Crystal & Space group & Theory & Lattice parameter a [Å] & Cell parameter along the b axis [Å] & Unit-cell parameter c [Å] & Mass per unit volume [g/cm³] & Average nearest-neighbor distance [Å] & Shortest bond length from Ga to its first coordination sphere [Å] \\
\hline
ordered Sc$_{0.5}$In$_{0.25}$Ga$_{0.25}$N & Pmm2 & GGA-PBE & 3.208 & 4.554 & 6.320 & 5.944 & 2.213 & 2.184 \\